First-principles data

Ag3Bi2 (C2/m) / GGA-PBEsol (remark: without LO-TO splitting) / ω_max(Γ) 187 cm-1
TiCo2P2 (I4/mmm) / GGA-PBEsol (remark: without LO-TO splitting) / ω_max(Γ) 542 cm-1
NbW5Mo (Fmm2) / GGA-PBEsol (remark: without LO-TO splitting) / ω_max(Γ) 242 cm-1
BaSnAs (P21/m) / PET-MAD-S 1.6 (machine-learned potential) (remark: without LO-TO splitting) / ω_max(Γ) 215 cm-1
InS, free-standing 2D crystal / GGA-PBEsol (remark: without LO-TO splitting) / ω_max(Γ) 291 cm-1
Na2MnI6 (Fm-3m) / GGA-PBEsol (remark: without LO-TO splitting) / ω_max(Γ) 216 cm-1
Sr2Ca2Sb2S (I4/mmm) / PET-OMAD-S (machine-learned potential) (remark: without LO-TO splitting) / ω_max(Γ) 415 cm-1
TiVInC (P63mc) / SevenNet-0 (machine-learned potential) (remark: without LO-TO splitting) / ω_max(Γ) 470 cm-1
In4Al2Sb3As3 (P-4m2) / GGA-PBEsol (remark: without LO-TO splitting) / ω_max(Γ) 325 cm-1
Pb2SnHg2Se5 (R3m) / SevenNet-l3i5 (machine-learned potential) (remark: without LO-TO splitting) / ω_max(Γ) 150 cm-1
VGa2O4 (Imma) / CHGNet 0.3.0 (machine-learned potential) (remark: without LO-TO splitting) / ω_max(Γ) 499 cm-1
Sc2SSe2 (R3m) / SevenNet-l3i5+D3(BJ) (machine-learned potential) (remark: without LO-TO splitting) / ω_max(Γ) 321 cm-1
SrZn7O8 (P3m1) / rigid-ion Morse (force field) (remark: without LO-TO splitting) / ω_max(Γ) 683 cm-1
In4Al3P6Sb (R3m) / PET-OMat-S (machine-learned potential) (remark: without LO-TO splitting) / ω_max(Γ) 432 cm-1
NbNi4Pd2Zn (P-4m2) / MACE-MPA-0 (machine-learned potential) (remark: without LO-TO splitting) / ω_max(Γ) 226 cm-1
Ru5CoNi2 (I4/mmm) / PET-OMat-S (machine-learned potential) (remark: without LO-TO splitting) / ω_max(Γ) 234 cm-1
V3CuN (Pm-3m) / HSE (remark: without LO-TO splitting) / ω_max(Γ) 787 cm-1
Ag2InGaTe4 (I-42m) / r²SCAN (remark: without LO-TO splitting) / ω_max(Γ) 210 cm-1
NbRh2Fe (P4/mmm) / r²SCAN (remark: without LO-TO splitting) / ω_max(Γ) 212 cm-1
Au7Cu2 (C2/m) / MACE-MPA-0 (machine-learned potential) (remark: without LO-TO splitting) / ω_max(Γ) 150 cm-1
KCd2BO3F2 (R32) / SevenNet-l3i5 (machine-learned potential) (remark: without LO-TO splitting) / ω_max(Γ) 1201 cm-1
PoSbBr (P3m1) / PET-MAD-S 1.6+D3(BJ) (machine-learned potential) (remark: without LO-TO splitting) / ω_max(Γ) 170 cm-1
BaCa5O6 (C2/m) / rigid-ion Morse (force field) (remark: without LO-TO splitting) / ω_max(Γ) 551 cm-1
C10H4F3NO2S (P21/c) / rVV10 (remark: without LO-TO splitting) / ω_max(Γ) 3186 cm-1
C4H12Br4CuN2 (C2/c), P = 3 GPa / HSE06+D3 (remark: without LO-TO splitting) / ω_max(Γ) 3306 cm-1
NiSi2 (Fm-3m), +1.5% (001) biaxial strain / GGA-PBEsol (remark: without LO-TO splitting) / ω_max(Γ) 352 cm-1
Ir3Co4 (Immm) / SevenNet-0 (machine-learned potential) (remark: without LO-TO splitting) / ω_max(Γ) 212 cm-1
SnBi2HfO6 (R3) / MACE-MPA-0 (machine-learned potential) (remark: without LO-TO splitting) / ω_max(Γ) 570 cm-1
Pt2Pd2Ni5 (C2/m) / EAM (force field) (remark: without LO-TO splitting) / ω_max(Γ) 249 cm-1
C8H18N2O4 (C2/m), P = 4.5 GPa / r2SCAN+D3(BJ) (remark: without LO-TO splitting) / ω_max(Γ) 3189 cm-1
rhombohedral double perovskite Ba2BiTaO6, P = 3 GPa / GGA-PBEsol (remark: without LO-TO splitting) / ω_max(Γ) 781 cm-1
TiTaRe3 (Fmm2) / MACE-MPA-0 (machine-learned potential) (remark: without LO-TO splitting) / ω_max(Γ) 256 cm-1